At the r²SCAN-D4//ωB97X-D3(BJ) level, the gas-phase dissociation ZnMe(OAc) → Zn(OAc) + CH3 (remark: not checked against measurements) shows a dissociation energy at 0 K of 2.92 eV. At the PBEsol + Boltzmann transport level, NiAl(210)-Ni (CsCl prototype), flat clean surface (primitive surface unit cell) (remark: the same calculation in r2SCAN missed its lab check on pure metals) shows a non-specularity 1 − p of electron scattering (0 if specular) of 0.741, a surface-scattering contribution to the resistivity–thickness product per surface, thick-film limit, averaged over current directions of 9.65 μΩ cm nm, a thickness-normalized surface resistivity contribution, Δρ·t per surface, thick film, [001] current direction of 8.00 μΩ cm nm, a thickness-normalized surface resistivity contribution, Δρ·t per surface, thick film, [1-20] current direction of 11.31 μΩ cm nm, a complement of the specularity parameter, 1 - p, before structural relaxation (0 for specular scattering) of 0.741 and a (ρ_film − ρ_0)·t/2 for a thick film with two identical, totally diffuse surfaces of 13.03 μΩ cm nm.